{"compound": "gaseous Nb(OEt)5", "system": "name: pentaethoxoniobium", "method": "G0W0@ωB97X-D3(BJ)//ωB97X-D3(BJ)", "remark": "not checked against measurements", "binding energy of occupied level 13 (counted from the highest, with levels of like energy grouped) [eV]": 15.2, "binding energy of occupied level 14 (counted from the highest, with levels of like energy grouped) [eV]": 15.5, "binding energy of occupied level 15 (counted from the highest, with levels of like energy grouped) [eV]": 15.8, "binding energy of occupied level 16 (counted from the highest, with levels of like energy grouped) [eV]": 16.0, "binding energy of occupied level 17 (counted from the highest, with levels of like energy grouped) [eV]": 16.2, "binding energy of occupied level 18 (counted from the highest, with levels of like energy grouped) [eV]": 16.3}
{"compound": "amorphous Ga-Zn oxide (Ga:Zn = 1:5)", "system": "O atom (of a hydroxyl; neighbours Zn at 1.98 Å (which has 4 O), Zn at 1.98 Å (4 O), Zn at 2.15 Å (5 O); H at 0.972 Å; 0.97 Å from the defect) at interstitial H (charge -1; as a hydroxyl; nearest metals Zn at 2.4 Å, Zn at 2.5 Å, Zn at 2.5 Å, Zn at 2.8 Å and Zn at 3.1 Å)", "method": "LAK on r²SCAN geometries", "remark": "such values missed their lab check; a learned potential made the glass; it may ionize in a larger cell; metals trap two of the electrons, and in HSE06 such forms are almost never as stable as charge +1", "quadrupole coupling C_Q of ¹⁷O [MHz]": -6.49, "field-gradient asymmetry η": 0.25}
{"compound": "the aqueous oxidation of the Si-H bond of Si(OH)-H on an edge of a ten-atom cage cut from silicon and capped with H, as on a (100) face (a cluster model of silicon) by peracetic acid with HF", "system": "3 further explicit waters, etchant at 1 mol/L, its parts already together, multistep oxidation", "method": "LC-ωPBE-D3(BJ)/SMD//B3LYP-D4", "remark": "this method missed its lab check", "Gibbs energy of the reactant complex relative to the separated reactants (25 °C) [kJ/mol]": 18.6, "Gibbs energy of the first transition state relative to the separated reactants (Si-O forms and 2 H transfers, 25 °C) [kJ/mol]": 47.6, "Gibbs energy of the intermediate relative to the separated reactants (adduct, 25 °C) [kJ/mol]": 32.0, "Gibbs energy of the second transition state relative to the separated reactants (H-O forms, Si-H breaks, O-O breaks and 4 H transfers, 25 °C) [kJ/mol]": 113.4, "Gibbs energy of the product complex relative to the separated reactants (25 °C) [kJ/mol]": -436.2}
{"compound": "amorphous InGaZnO_x (In/Ga/Zn molar ratio 1/4/1)", "system": "O atom (bonded to 1 In, 1 Ga and 1 Zn; 3.09 Å from the defect) at an O vacancy holding one H (charge +1; as H on metal; the missing O was bonded to 2 Ga and 1 Zn; nearest metals Zn at 1.6 Å, Ga at 1.7 Å, Ga at 3.1 Å, Ga at 3.1 Å and Ga at 3.3 Å)", "method": "LAK on r²SCAN geometries", "remark": "such values missed their lab check; a learned potential made the glass", "quadrupole coupling C_Q of ¹⁷O [MHz]": 4.51}
{"compound": "bare monoclinic-phase ZrO2 (-111) substrate", "system": "Cl atom (bonded to Si; 3.8 Å above the adsorbate-free surface's top heavy atom) of intact adsorbed SiCl4, coverage 0.75 per nm²", "method": "r²SCAN+rVV10", "remark": "at best metastable, as a reacted form is lower", "bond length Cl-Si [Å]": 2.12}
{"compound": "4H-SiC", "space_group": "P63mc", "system": "Mg on Si's site next to N on C's site, 4H polytype, charge 0, spin 1/2, on the hexagonal site of C and the quasi-cubic site of Si, about C1 symmetry, nucleus: C with 4 Si at 1.88 to 1.90 Å, 2.88 Å from the atom with the most spin, the lower in isotropic coupling's size of 2 such", "method": "r²SCAN on HSE06 geometries", "remark": "in a test radical the isotropic part was over 25% off the all-electron value", "isotropic ¹³C hyperfine coupling a [MHz]": 15.1, "axial ¹³C hyperfine coupling b (A∥ = a + 2b) [MHz]": 6.71}
{"compound": "monoclinic hafnium oxide", "space_group": "P21/c", "system": "nearest-neighbor Lu_Hf–In_Hf pair, net spin 0 μB at charge 0 and 1 μB at charge -1", "method": "DFT-r2SCAN", "remark": "one charge is never the lowest (negative U); such values missed their lab check", "relaxation energy (charge -1, from the geometry of charge 0) [eV]": 3.96}
{"compound": "c-silicon", "system": "nearest-neighbor Cl_i–Se_Si pair, net spin 0 μB at charge +1 and 1 μB at charge 0", "method": "HISS + one-dimensional multiphonon theory with HSE06 coupling", "remark": "it has rearranged away from the named sites; depends on the cell's size; from an extrapolated curve; other routes probably dominate; near or past the s-wave limit, so it only shows fast capture; such values missed their lab check badly, and real capture can be far faster", "direct multiphonon capture cross-section at 300 K (electron capture at charge +1) [cm²]": 1.3e-13}
{"compound": "Q³ α-cristobalite SiO2(101) surface (4.9 SiOH nm⁻²)", "system": "band of the Hf-H stretch of HfH bonded to two Cl and two O (one mode per cell) at the reacting site after the step O-HfCl3* + H2 → O-HfHCl2* + HCl (earlier: HfCl4 binds at O-H and loses Cl as HCl), 1.6 nm² cell", "method": "HSE06-D3(BJ)", "remark": "such values missed their lab check in r2SCAN+rVV10; the product may have lower forms", "harmonic wavenumber [cm-1]": 1693}
{"compound": "zinc-blende InP", "space_group": "F-43m", "system": "Au on In's site, charge +1, spin 3/2, about Td symmetry, nucleus: Au with 4 P at 2.45 to 2.46 Å, part of the defect and with the most spin", "method": "DFT-HSE06", "remark": "the ground state is unsure", "net spin on the atom (in its Voronoi cell) [electrons]": 0.467, "net s spin on the atom (in its PAW sphere) [electrons]": -0.019, "net p spin on the atom (in its PAW sphere) [electrons]": 0.111, "net d spin on the atom (in its PAW sphere) [electrons]": 0.299}
{"compound": "hexagonal lanthanum oxide", "system": "Sb_La defect, net spin 1 μB at charge -1 and 0 μB at charge -2, in a metastable form at charge -1", "method": "DFT-HSE06", "remark": "one charge is never the lowest (negative U); the host also self-traps holes; such barriers missed their lab check, and real ones can be far lower", "classical capture barrier from the configuration-coordinate curves (hole capture at charge -2) [eV]": 1.75, "Marcus capture barrier (hole capture at charge -2) [eV]": 1.14}
{"compound": "substrate-free Hf0.5Zr0.5O2 film with a thickness of 6 cation layers, cut parallel to the (001) plane of the polar Pca21 crystal", "system": "polar axis c, Hf and Zr in alternate planes, 1×2 cell, with 2 × (OH⁻ added on the positive face and H⁺ added on the negative face), doped with 1 Be for Hf and 1 O vacancy per 53 Å² cell, dopants in the outermost cation layer at the polarization's positive face", "method": "LDA on r²SCAN+rVV10 geometries", "remark": "the same calculation in r2SCAN+rVV10 missed its lab check; includes a lasting rearrangement of the host; the doped film is only metastable with the dopants in the middle; includes a rearrangement of a face with the dopants in the middle", "segregation energy from the film's middle (negative if favorable) [eV per Be]": -1.269}
{"compound": "Pt2Si (diplatinum silicide)", "space_group": "I4/mmm", "system": "free-standing (112) slab, 0.41 nm thick,, 2 atomic layers, 300 K, current along [11-1]", "method": "PBEsol on rescaled r²SCAN geometries", "remark": "not checked against measurements", "ballistic conductance per width (Fermi level shifted by -0.2 eV) [G₀/nm]": 5.65, "ballistic conductance per width (Fermi level shifted by -0.1 eV) [G₀/nm]": 5.68, "ballistic conductance per width (Fermi level shifted by +0.1 eV) [G₀/nm]": 6.03, "ballistic conductance per width (Fermi level shifted by +0.2 eV) [G₀/nm]": 5.83}
{"compound": "clean Al(111)", "system": "surface Al atom (bonded to 9 Al, and to O of the adsorbate; 0.2 Å above the adsorbate-free surface's top heavy atom; one of 2 alike) beside intact adsorbed hexafluoroacetylacetone (enol), coverage 0.91 per nm²", "method": "PBEsol ΔSCF on r²SCAN+rVV10 geometries", "remark": "its lab check passed, but had no case like this", "core-level Al 2p3/2 binding energy (from the Fermi level, calibrated to one measured line) [eV]": 72.97, "core-level Al 2p3/2 binding-energy shift (relative to the substrate's own line) [eV]": 0.33}
{"compound": "clean β-Ga2O3(010)", "system": "ordered monolayer of the thiol C8H18S (R-SH → RS* + H*, R = octyl, H* on a surface anion), 4.37 molecules per nm², 3 per cell", "method": "rev-vdW-DF2", "remark": "this kind of calculation missed its lab check; such tilts were far too large", "mean tilt of the tails from the surface normal [degrees]": 41.3}
{"compound": "clean Ge(111)-2x2, adatom model", "system": "reaction GeH3C4H9(g) → GeH2C4H9* + H* (dissociative adsorption; GeH2C4H9 goes to the Ge adatom and H to the Ge rest atom) at an adatom and the nearest rest atom (bare Ge and bare Ge), 1.66 nm² cell", "method": "transition-state theory on r²SCAN+rVV10", "remark": "this method missed its lab check on barriers", "log10 of the rate constant of crossing the barrier in s⁻¹ (from the adsorbed state, 300 °C)": 4.5, "log10 of the rate constant of crossing the barrier in s⁻¹ (from the adsorbed state, 400 °C)": 5.7, "log10 of the rate constant of crossing the barrier in s⁻¹ (from the adsorbed state, 500 °C)": 6.5}
{"compound": "insertion channel of the gas-phase GeH2 + MoO2Cl2 reaction leading to MoO2(GeH2Cl)Cl", "method": "PW6B95-D3(BJ)//ωB97X-D3(BJ)", "remark": "the same calculation in ωB97M-V missed its lab check on transition metals' reaction enthalpies", "reaction enthalpy at 298 K [kJ/mol]": -131.9}
{"compound": "amorphous InGaZnO_x (In/Ga/Zn molar ratio 2/1/2)", "system": "O atom (bonded to 3 In and 1 Zn at 2.01 to 2.28 Å), defect-free, quenched sample 6", "method": "LAK on r²SCAN geometries", "remark": "such values missed their lab check; a learned potential made the glass", "quadrupole coupling C_Q of ¹⁷O [MHz]": 2.35}
{"compound": "reaction Si(OH)3-SiH(SiH3)2 + H2O (Si-Si cleavage, aqueous, Si cluster model)", "system": "3 further explicit waters, in pure water, associative path", "method": "ωB97M-V/SMD//B3LYP-D4", "remark": "this method missed its lab check", "Gibbs energy of the reactant complex relative to the separated reactants (25 °C) [kJ/mol]": 9.6, "Gibbs energy of the first intermediate relative to the separated reactants (adduct, 25 °C) [kJ/mol]": 51.3, "Gibbs energy of the second transition state relative to the separated reactants (Si-Si breaks and H transfer, 25 °C) [kJ/mol]": 85.6, "Gibbs energy of the second intermediate relative to the separated reactants (with the bond broken and a new group on the center, 25 °C) [kJ/mol]": 48.3, "Gibbs energy of the product complex relative to the separated reactants (25 °C) [kJ/mol]": -85.9}
{"compound": "Mo(C6H6)(CO)3* → Mo(cyclo[CCHCHCHCHCH])(CO)3* + H* on Mo(110) with 1.7 C6H6 per nm² adsorbed beforehand", "system": "1.75 nm² cell", "method": "optB88-vdW//rev-vdW-DF2", "remark": "the same calculation in rev-vdW-DF2 missed its lab check on clean surfaces' barriers; the barrier may be too high, as the path starts above the reactants' lowest state", "activation barrier from the adsorbed reactant [eV]": 2.19, "energy of the transition state relative to the gas-phase reactant [eV]": -2.99}
{"compound": "Hf(HBr)(NH2)Br2* formation from Hf(NH3)Br3* on Hf/N-terminated HfN(100)", "method": "optB88-vdW//rev-vdW-DF2", "remark": "the same calculation in rev-vdW-DF2 missed its lab check", "activation barrier from the adsorbed reactant [eV]": 1.68}
{"compound": "β-Si3N4", "space_group": "P63/m", "system": "V on Si's site, charge +1, no free-carrier scattering, 1e20 defects/cm³, 300 K, relaxation-time approximation", "method": "HSE06 (partly with r²SCAN force constants) + T-matrix and Boltzmann transport", "remark": "the same calculation in r2SCAN missed its lab check on dopants that give free carriers; the defect's scattering is probably a little low; this method makes the pure crystal's conductivity far too high", "phonon frequency (below which 50% of the heat is carried) [THz]": 3.8, "phonon mean free path (below which 50% of the heat is carried) [nm]": 350}
{"compound": "single adatom of Co at a step of type A (square microfacet) on Ir(111)", "method": "transition-state theory on RPBE with r²SCAN+rVV10's prefactor", "remark": "the same calculation in r2SCAN+rVV10 missed its lab check on barriers", "rate per path of hopping along the step's foot (25 °C) [s⁻¹]": 0.058, "rate per path of hopping along the step's foot (100 °C) [s⁻¹]": 40, "rate per path of hopping along the step's foot (250 °C) [s⁻¹]": 69000, "rate per path of hopping along the step's foot (400 °C) [s⁻¹]": 4.3e+06}
{"compound": "amorphous InGaZnO_x (In/Ga/Zn molar ratio 1/1/2)", "system": "O atom (bonded to 4 Zn; 3.94 Å from the defect) at an O vacancy holding two H (charge +2; as one H on metal and a hydroxyl; the missing O was bonded to 2 In and 2 Zn; nearest metals Zn at 1.9 Å, In at 2.2 Å, In at 2.5 Å, Zn at 2.6 Å and Ga at 3.3 Å)", "method": "DFT-r2SCAN", "remark": "such values missed their lab check; a learned potential made the glass; the sign means little, as η is near 1", "quadrupole coupling C_Q of ¹⁷O [MHz]": -2.02, "field-gradient asymmetry η": 0.97}